Calculated properties

Within LAK, the (001) surface of FeAsS [P21/c] (5.3 Å film) (remark: doubtful: it includes the strain energy of another functional's geometry) is found to have a surface energy of 0.87 J/m². Within WC, Ga₃InC₃(112̄0) [P6̄m2, no. 187] (slab thickness = 3.4 Å) (remark: doubtful: it includes the strain energy of another functional's geometry) is found to have a surface energy of 1.24 J/m². Within RPBE, 3C-GaP(110) (slab thickness = 7.7 Å) is found to have a surface energy of 0.61 J/m². Measurements on it find a surface energy of 1.9 J/m² (zinc-blende, (110) face). CdAg₃(100) [Pnnm, no. 58] (slab thickness = 7.5 Å) was studied in PBEsol, where its surface energy equals 0.99 J/m².